Within LDA, an SnS-type monolayer of Pb2STe (Pb and S above, Pb and Te below) (in a form with the polar displacement along the diagonal, on its own relaxed lattice) (remark: not checked against measurements) is found to have an energy difference ΔE relative to the polar phase of 7.21 meV per 4-atom cell. The Sn_Hf–Ti_Hf pair in m-HfO2 (charge -1, spin 1/2, about C1 symmetry, nucleus: Hf with 7 O at 2.05 to 2.25 Å, 3.38 Å from the atom with the most spin) was studied in r2SCAN on HSE06 geometries (remark: hardly checked against measurements for such a metal; the isotropic part lacks core polarization), where its isotropic component of the ¹⁷⁷Hf hyperfine tensor equals 9.58 MHz and its dipolar ¹⁷⁷Hf hyperfine coupling constant T (A∥ = a_iso + 2T) equals -0.23 MHz. substitutional Sr on the Hf site at the 90° head-to-tail (011) domain wall of orthorhombic Pca2_1 HfO2 (b↔c twin, operation (a,c,b), charge state -2, defect at (0, 0, 0) in the nonpolar parent cell, one defect per 74 Å² of domain wall) was studied in PBEsol on r2SCAN+rVV10 geometries (remark: not checked against measurements; the periodic cell distorts the wall's potential step; the wall slides freely from some places; the wall is held partway through a step, so it depends on the defects' spacing; uncorrected for its images' field, which can attract the wall), where its defect binding energy at the domain wall, where positive values favor binding equals 0.165 eV. an originally pristine β-phase Si3N4(10-10) surface that has adsorbed 0.8 HBr per square nanometer (cell area 1.32 nm²) was studied in r2SCAN+rVV10 (remark: a rebuilt layer, which a real surface needn't reach), where its broken back-bond count per simulation cell equals 1. Within PBEsol, Ni at the Σ11 (113) symmetric tilt grain boundary about [1-10] in bcc Mo (one solute per 0.99 nm² of boundary area) (remark: only its sign in r2SCAN was checked against measurements) is found to have a change in Griffith work of interfacial separation per solute atom (Rice-Wang, negative if embrittling), solute at the energetically preferred site on either fracture surface of -0.02 eV. Within RPBE//r2SCAN+rVV10, the etch step (*Si)3SiBr + NH3(g) → (*Si)3Si(NH2) + HBr(g) (NH3 replacing Br) on Si(111), with one Br on each top Si atom (1.15 nm² cell) (remark: not checked against measurements) is found to have a binding energy of the reactant to the surface (negative if bound) of 0.03 eV, a reaction energy ΔEr (free reactants → free products) of 0.28 eV, a reaction energy before product desorption (relative to isolated reactants) of 0.31 eV and a desorption energy of the gas-phase product of -0.03 eV. An O atom (bonded to 2 Ga and 1 Zn; 3.17 Å from the defect) at an O vacancy holding one H (charge -1; as H on metal; the missing O was bonded to 2 Ga and 1 Zn; nearest metals Ga at 1.2 Å, Ga at 1.7 Å, Zn at 2.7 Å, Ga at 3.5 Å and Zn at 3.6 Å) in gallium zinc oxide (amorphous, 1 Ga per 1 Zn) was studied in LAK on r2SCAN geometries (remark: such values missed their lab check; a learned potential made the glass; metals trap two of the electrons), where its NQCC C_Q for ¹⁷O equals 4.75 MHz. the reaction Ru(Me-amd)2* → Ru(Me-amd)* + Me-amd* on Al/Ru-terminated RuAl(110) (Me-amd: N,N'-dimethylacetamidinate) was studied in RPBE//rev-vdW-DF2 (remark: this method puts whole depositions too far uphill), where its energy change of the surface reaction, each species adsorbed on its own equals -0.47 eV.